Computed values

At the r²SCAN level, an Al–W defect pair (Al$_\text{Hf}$–W$_\text{Hf}$) in ordered Hf$_{0.5}$Zr$_{0.5}$O$_{2}$ (Pc) (ordered alloy, ground-state structure in each charge state) (remark: the supercell may bias an open shell's anisotropy; not checked against measurements) shows a minimum principal component of the elastic dipole tensor for q = 0 (positive = expansive) of -14.2 eV, a median of the three elastic dipole tensor eigenvalues for the defect with charge 0 (positive when the crystal tends to expand) of -11.3 eV and a highest principal component of the elastic dipole tensor, P$_{max}$ (charge state 0, positive for expansion of the host) of -1.1 eV.
According to r²SCAN, Sb replacing Zn (Sb$_\text{Zn}$) in ZnTe (lowest-energy structure taken separately for each charge) (remark: not checked against measurements) has a minimum principal component of the elastic dipole tensor for q = 0 (positive = expansive) of 5.1 eV, a median of the three elastic dipole tensor eigenvalues for the defect with charge 0 (positive when the crystal tends to expand) of 8.7 eV and a highest principal component of the elastic dipole tensor, P$_{max}$ (charge state 0, positive for expansion of the host) of 8.7 eV.
According to HSE06, In on Al's site in α-Al2O3 (R-3c) (in its lowest form at each charge) (remark: the supercell may bias an open shell's anisotropy; not checked against measurements) has a P$_{min}$ (q = +1, E$_{F}$ at VBM), lowest principal value of the elastic dipole tensor P$_{ij}$ (P > 0 for expansion) of 15.0 eV, an intermediate principal double-force moment of the defect (elastic dipole, positive = expansive), charge +1, Fermi level at the top of the valence band of 17.5 eV and a largest eigenvalue of the defect force-dipole tensor at charge +1, with the Fermi level at the valence band edge (positive when the defect expands the lattice) of 21.5 eV.
At the DD-r2SCAN level, S on Ge's site next to a vacancy of Ge in diamond-cubic Ge (Fd-3m) (in its lowest form at each charge) shows a P$_{min}$ (q = -1, E$_{F}$ at VBM), lowest principal value of the elastic dipole tensor P$_{ij}$ (P > 0 for expansion) of -14.8 eV, an intermediate principal double-force moment of the defect (elastic dipole, positive = expansive), charge -1, Fermi level at the top of the valence band of -6.1 eV and a largest eigenvalue of the defect force-dipole tensor at charge -1, with the Fermi level at the valence band edge (positive when the defect expands the lattice) of -1.6 eV.
According to PBEsol, Ni replacing Ta (Ni$_\text{Ta}$) in theta-TaN (remark: not checked against measurements) has a lowest principal elastic dipole moment (positive sign: defect expands the lattice) of -11.9 eV, a second-largest principal component of the elastic dipole tensor (positive if the defect expands the lattice) of -3.0 eV and a largest eigenvalue of the defect force-dipole tensor (positive when the defect expands the lattice) of -3.0 eV.
According to HSE06, a Be–Zn defect pair (Be$_\text{Ga}$–Zn$_\text{Ga}$) in monoclinic Ga$_{2}$O$_{3}$ (lowest-energy structure taken separately for each charge) (remark: not checked against measurements) has a minimum principal component of the elastic dipole tensor for q = 0 (positive = expansive) of -1.8 eV, a median of the three elastic dipole tensor eigenvalues for the defect with charge 0 (positive when the crystal tends to expand) of 1.2 eV and a highest principal component of the elastic dipole tensor, P$_{max}$ (charge state 0, positive for expansion of the host) of 3.2 eV.
According to HSE06, a S–vacancy defect pair (S$_\text{O}$–V$_\text{O}$) in argutite (GeO$_{2}$) (at the energy minimum of the migration path) (remark: a rival form or path lies close; not checked against measurements) has a minimum principal component of the elastic dipole tensor for q = 0 (positive = expansive) of 6.4 eV, a median of the three elastic dipole tensor eigenvalues for the defect with charge 0 (positive when the crystal tends to expand) of 17.8 eV and a highest principal component of the elastic dipole tensor, P$_{max}$ (charge state 0, positive for expansion of the host) of 19.9 eV.
At the r²SCAN level, a Ca–Mg defect pair (Ca$_\text{Ga}$–Mg$_\text{Ga}$) in GaN (lowest-energy structure taken separately for each charge) (remark: not checked against measurements) shows a P$_{min}$ (q = -1, E$_{F}$ at VBM), lowest principal value of the elastic dipole tensor P$_{ij}$ (P > 0 for expansion) of 14.2 eV, an intermediate principal double-force moment of the defect (elastic dipole, positive = expansive), charge -1, Fermi level at the top of the valence band of 17.7 eV and a largest eigenvalue of the defect force-dipole tensor at charge -1, with the Fermi level at the valence band edge (positive when the defect expands the lattice) of 18.0 eV.
According to r²SCAN, a Ga–Si defect pair (Ga$_\text{As}$–Si$_\text{As}$) in GaAs (lowest-energy structure taken separately for each charge) has a P$_{min}$ (q = -1, E$_{F}$ at VBM), lowest principal value of the elastic dipole tensor P$_{ij}$ (P > 0 for expansion) of -6.5 eV, an intermediate principal double-force moment of the defect (elastic dipole, positive = expansive), charge -1, Fermi level at the top of the valence band of 5.2 eV and a largest eigenvalue of the defect force-dipole tensor at charge -1, with the Fermi level at the valence band edge (positive when the defect expands the lattice) of 6.1 eV.
At the DD-r2SCAN level, a Mg–Sc defect pair (Mg$_\text{Si}$–Sc$_\text{Si}$) in 4H-SiC (P6$_{3}$mc) (lowest-energy structure taken separately for each charge) (remark: the spin is unsure; not checked against measurements) shows a P$_{min}$ (q = +1, E$_{F}$ at VBM), lowest principal value of the elastic dipole tensor P$_{ij}$ (P > 0 for expansion) of 15.7 eV, an intermediate principal double-force moment of the defect (elastic dipole, positive = expansive), charge +1, Fermi level at the top of the valence band of 29.0 eV and a largest eigenvalue of the defect force-dipole tensor at charge +1, with the Fermi level at the valence band edge (positive when the defect expands the lattice) of 29.4 eV.
According to HSE06, an Y–O defect pair (Y$_\text{La}$–O$_\text{i}$) in A-La$_{2}$O$_{3}$ (lowest-energy structure taken separately for each charge) (remark: not checked against measurements) has a P$_{min}$ (q = +2, E$_{F}$ at VBM), lowest principal value of the elastic dipole tensor P$_{ij}$ (P > 0 for expansion) of 10.9 eV, an intermediate principal double-force moment of the defect (elastic dipole, positive = expansive), charge +2, Fermi level at the top of the valence band of 12.0 eV and a largest eigenvalue of the defect force-dipole tensor at charge +2, with the Fermi level at the valence band edge (positive when the defect expands the lattice) of 14.1 eV.
According to HSE06, an Al–Ga defect pair (Al$_\text{Si}$–Ga$_\text{Si}$) in alpha-quartz SiO$_{2}$ (P3$_{2}$21) (lowest-energy structure taken separately for each charge) (remark: the supercell may bias an open shell's anisotropy; not checked against measurements) has a P$_{min}$ (q = -1, E$_{F}$ at VBM), lowest principal value of the elastic dipole tensor P$_{ij}$ (P > 0 for expansion) of 0.7 eV, an intermediate principal double-force moment of the defect (elastic dipole, positive = expansive), charge -1, Fermi level at the top of the valence band of 3.4 eV and a largest eigenvalue of the defect force-dipole tensor at charge -1, with the Fermi level at the valence band edge (positive when the defect expands the lattice) of 7.3 eV.
According to HSE06, N at an interstitial site (N$_\text{i}$) in anatase (TiO$_{2}$) (at the energy minimum of the migration path) (remark: not checked against measurements) has a P$_{min}$ (q = -1, E$_{F}$ at VBM), lowest principal value of the elastic dipole tensor P$_{ij}$ (P > 0 for expansion) of 3.7 eV, an intermediate principal double-force moment of the defect (elastic dipole, positive = expansive), charge -1, Fermi level at the top of the valence band of 5.1 eV and a largest eigenvalue of the defect force-dipole tensor at charge -1, with the Fermi level at the valence band edge (positive when the defect expands the lattice) of 7.1 eV.
At the HSE06 level, an In–vacancy defect pair (In$_\text{Hf}$–V$_\text{O}$) in monoclinic HfO$_{2}$ (lowest-energy structure taken separately for each charge) (remark: not checked against measurements) shows a P$_{min}$ (q = +1, E$_{F}$ at VBM), lowest principal value of the elastic dipole tensor P$_{ij}$ (P > 0 for expansion) of -2.0 eV, an intermediate principal double-force moment of the defect (elastic dipole, positive = expansive), charge +1, Fermi level at the top of the valence band of 3.5 eV and a largest eigenvalue of the defect force-dipole tensor at charge +1, with the Fermi level at the valence band edge (positive when the defect expands the lattice) of 5.3 eV.
According to r²SCAN, a vacancy on the Zn sublattice (V$_\text{Zn}$) in ZnSe (lowest-energy structure taken separately for each charge) (remark: not checked against measurements) has a minimum principal component of the elastic dipole tensor for q = 0 (positive = expansive) of -4.6 eV, a median of the three elastic dipole tensor eigenvalues for the defect with charge 0 (positive when the crystal tends to expand) of 1.0 eV and a highest principal component of the elastic dipole tensor, P$_{max}$ (charge state 0, positive for expansion of the host) of 3.0 eV.
According to r²SCAN, a Ga–Pt defect pair (Ga$_\text{Si}$–Pt$_\text{Si}$) in Si (lowest-energy structure taken separately for each charge) (remark: the spin is unsure) has a P$_{min}$ (q = -1, E$_{F}$ at VBM), lowest principal value of the elastic dipole tensor P$_{ij}$ (P > 0 for expansion) of -5.8 eV, an intermediate principal double-force moment of the defect (elastic dipole, positive = expansive), charge -1, Fermi level at the top of the valence band of -3.9 eV and a largest eigenvalue of the defect force-dipole tensor at charge -1, with the Fermi level at the valence band edge (positive when the defect expands the lattice) of 11.8 eV.
At the r²SCAN level, Co at an interstitial site (Co$_\text{i}$) in rutile SnO$_{2}$ (at the energy minimum of the migration path) (remark: the supercell may bias an open shell's anisotropy; not checked against measurements) shows a P$_{min}$ (q = +3, E$_{F}$ at VBM), lowest principal value of the elastic dipole tensor P$_{ij}$ (P > 0 for expansion) of 2.9 eV, an intermediate principal double-force moment of the defect (elastic dipole, positive = expansive), charge +3, Fermi level at the top of the valence band of 4.8 eV and a largest eigenvalue of the defect force-dipole tensor at charge +3, with the Fermi level at the valence band edge (positive when the defect expands the lattice) of 15.8 eV.
At the DD-r2SCAN level, Mg on In's site next to N on P's site in zinc-blende InP (F-43m) (in its lowest form at each charge) shows a P$_{min}$ (q = -1, E$_{F}$ at VBM), lowest principal value of the elastic dipole tensor P$_{ij}$ (P > 0 for expansion) of -13.2 eV, an intermediate principal double-force moment of the defect (elastic dipole, positive = expansive), charge -1, Fermi level at the top of the valence band of -13.2 eV and a largest eigenvalue of the defect force-dipole tensor at charge -1, with the Fermi level at the valence band edge (positive when the defect expands the lattice) of -12.6 eV.
According to DD-r2SCAN, a Zn–vacancy defect pair (Zn$_\text{Ga}$–V$_\text{P}$) in GaP (lowest-energy structure taken separately for each charge) (remark: not checked against measurements) has a P$_{min}$ (q = -1, E$_{F}$ at VBM), lowest principal value of the elastic dipole tensor P$_{ij}$ (P > 0 for expansion) of -14.5 eV, an intermediate principal double-force moment of the defect (elastic dipole, positive = expansive), charge -1, Fermi level at the top of the valence band of -5.0 eV and a largest eigenvalue of the defect force-dipole tensor at charge -1, with the Fermi level at the valence band edge (positive when the defect expands the lattice) of -1.6 eV.
According to HSEsol, La on Hf's site next to Ti on Hf's site in HfSiO4 (I41/amd) (in its lowest form at each charge) (remark: the supercell may bias an open shell's anisotropy; not checked against measurements) has a minimum principal component of the elastic dipole tensor for q = 0 (positive = expansive) of 12.5 eV, a median of the three elastic dipole tensor eigenvalues for the defect with charge 0 (positive when the crystal tends to expand) of 17.7 eV and a highest principal component of the elastic dipole tensor, P$_{max}$ (charge state 0, positive for expansion of the host) of 20.9 eV.
According to HSE06, a Ge–N defect pair (Ge$_\text{Zr}$–N$_\text{O}$) in m-ZrO$_{2}$ (lowest-energy structure taken separately for each charge) (remark: not checked against measurements) has a P$_{min}$ (q = -1, E$_{F}$ at VBM), lowest principal value of the elastic dipole tensor P$_{ij}$ (P > 0 for expansion) of -11.9 eV, an intermediate principal double-force moment of the defect (elastic dipole, positive = expansive), charge -1, Fermi level at the top of the valence band of 1.1 eV and a largest eigenvalue of the defect force-dipole tensor at charge -1, with the Fermi level at the valence band edge (positive when the defect expands the lattice) of 7.6 eV.
At the DD-r2SCAN level, Mg on In's site next to W on In's site in bixbyite In2O3 (Ia-3) (in its lowest form at each charge) (remark: not checked against measurements) shows a P$_{min}$ (q = +2, E$_{F}$ at VBM), lowest principal value of the elastic dipole tensor P$_{ij}$ (P > 0 for expansion) of -7.5 eV, an intermediate principal double-force moment of the defect (elastic dipole, positive = expansive), charge +2, Fermi level at the top of the valence band of -6.9 eV and a largest eigenvalue of the defect force-dipole tensor at charge +2, with the Fermi level at the valence band edge (positive when the defect expands the lattice) of -5.5 eV.
At the r²SCAN level, Sc on Al's site next to a vacancy of Al in wurtzite AlN (P63mc) (in its lowest form at each charge) (remark: not checked against measurements) shows a P$_{min}$ (q = -3, E$_{F}$ at VBM), lowest principal value of the elastic dipole tensor P$_{ij}$ (P > 0 for expansion) of -14.6 eV, an intermediate principal double-force moment of the defect (elastic dipole, positive = expansive), charge -3, Fermi level at the top of the valence band of 32.6 eV and a largest eigenvalue of the defect force-dipole tensor at charge -3, with the Fermi level at the valence band edge (positive when the defect expands the lattice) of 35.1 eV.
According to r²SCAN, a Ga–H defect pair (Ga$_\text{Mg}$–H$_\text{i}$) in MgO (lowest-energy structure taken separately for each charge) (remark: not checked against measurements) has a minimum principal component of the elastic dipole tensor for q = 0 (positive = expansive) of 7.8 eV, a median of the three elastic dipole tensor eigenvalues for the defect with charge 0 (positive when the crystal tends to expand) of 14.4 eV and a highest principal component of the elastic dipole tensor, P$_{max}$ (charge state 0, positive for expansion of the host) of 14.4 eV.
According to r²SCAN, an In-on-As antisite defect (In$_\text{As}$) in CuAu-I ordered In$_{0.5}$Ga$_{0.5}$As (ordered alloy, ground-state structure in each charge state) (remark: the spin is unsure; not checked against measurements) has a P$_{min}$ (q = +2, E$_{F}$ at VBM), lowest principal value of the elastic dipole tensor P$_{ij}$ (P > 0 for expansion) of 2.7 eV, an intermediate principal double-force moment of the defect (elastic dipole, positive = expansive), charge +2, Fermi level at the top of the valence band of 3.2 eV and a largest eigenvalue of the defect force-dipole tensor at charge +2, with the Fermi level at the valence band edge (positive when the defect expands the lattice) of 16.9 eV.
According to HSEsol, a Cu–In defect pair (Cu$_\text{Zn}$–In$_\text{Zn}$) in ZnO (lowest-energy structure taken separately for each charge) (remark: not checked against measurements) has a P$_{min}$ (q = +1, E$_{F}$ at VBM), lowest principal value of the elastic dipole tensor P$_{ij}$ (P > 0 for expansion) of 5.1 eV, an intermediate principal double-force moment of the defect (elastic dipole, positive = expansive), charge +1, Fermi level at the top of the valence band of 8.0 eV and a largest eigenvalue of the defect force-dipole tensor at charge +1, with the Fermi level at the valence band edge (positive when the defect expands the lattice) of 10.3 eV.
According to r²SCAN, a Na–vacancy defect pair (Na$_\text{Zn}$–V$_\text{S}$) in zinc-blende ZnS (lowest-energy structure taken separately for each charge) (remark: not checked against measurements) has a P$_{min}$ (q = +1, E$_{F}$ at VBM), lowest principal value of the elastic dipole tensor P$_{ij}$ (P > 0 for expansion) of 7.2 eV, an intermediate principal double-force moment of the defect (elastic dipole, positive = expansive), charge +1, Fermi level at the top of the valence band of 9.6 eV and a largest eigenvalue of the defect force-dipole tensor at charge +1, with the Fermi level at the valence band edge (positive when the defect expands the lattice) of 9.6 eV.
At the DD-r2SCAN level, F on O's site next to a vacancy of Be in wurtzite BeO (P63mc) (in its lowest form at each charge) (remark: not checked against measurements) shows a P$_{min}$ (q = -1, E$_{F}$ at VBM), lowest principal value of the elastic dipole tensor P$_{ij}$ (P > 0 for expansion) of 0.6 eV, an intermediate principal double-force moment of the defect (elastic dipole, positive = expansive), charge -1, Fermi level at the top of the valence band of 6.9 eV and a largest eigenvalue of the defect force-dipole tensor at charge -1, with the Fermi level at the valence band edge (positive when the defect expands the lattice) of 7.6 eV.
According to HSE06, a La–P defect pair (La$_\text{Zr}$–P$_\text{Si}$) in zircon (ZrSiO$_{4}$) (lowest-energy structure taken separately for each charge) (remark: the supercell may bias an open shell's anisotropy; not checked against measurements) has a P$_{min}$ (q = +1, E$_{F}$ at VBM), lowest principal value of the elastic dipole tensor P$_{ij}$ (P > 0 for expansion) of 21.1 eV, an intermediate principal double-force moment of the defect (elastic dipole, positive = expansive), charge +1, Fermi level at the top of the valence band of 24.0 eV and a largest eigenvalue of the defect force-dipole tensor at charge +1, with the Fermi level at the valence band edge (positive when the defect expands the lattice) of 25.0 eV.
According to HSE06, a Mg–Mg defect pair (Mg$_\text{Si}$–Mg$_\text{Si}$) in beta-Si$_{3}$N$_{4}$ (P6$_{3}$/m) (lowest-energy structure taken separately for each charge) (remark: not checked against measurements) has a P$_{min}$ (q = -2, E$_{F}$ at VBM), lowest principal value of the elastic dipole tensor P$_{ij}$ (P > 0 for expansion) of 16.5 eV, an intermediate principal double-force moment of the defect (elastic dipole, positive = expansive), charge -2, Fermi level at the top of the valence band of 23.8 eV and a largest eigenvalue of the defect force-dipole tensor at charge -2, with the Fermi level at the valence band edge (positive when the defect expands the lattice) of 33.4 eV.
At the HSEsol level, a Hf–vacancy defect pair (Hf$_\text{Y}$–V$_\text{O}$) in cubic Y$_{2}$O$_{3}$ (Ia-3) (lowest-energy structure taken separately for each charge) (remark: the supercell may bias an open shell's anisotropy; not checked against measurements) shows a minimum principal component of the elastic dipole tensor for q = 0 (positive = expansive) of -6.7 eV, a median of the three elastic dipole tensor eigenvalues for the defect with charge 0 (positive when the crystal tends to expand) of -4.2 eV and a highest principal component of the elastic dipole tensor, P$_{max}$ (charge state 0, positive for expansion of the host) of -2.3 eV.
According to r²SCAN, S replacing Ta (S$_\text{Ta}$) in rock-salt TaC (Fm-3m) (remark: not checked against measurements) has a lowest principal elastic dipole moment (positive sign: defect expands the lattice) of -0.6 eV, a second-largest principal component of the elastic dipole tensor (positive if the defect expands the lattice) of -0.6 eV and a largest eigenvalue of the defect force-dipole tensor (positive when the defect expands the lattice) of 3.9 eV.